Task: estimate the r2SCAN shifted to the HSE06 gap result for trisodium hexachlororhodate (Na₃RhCl₆) (P3̄1c).
Answer: ordinary refractive index at 589 nm 1.81 and refractive index n_c at 589 nm 1.83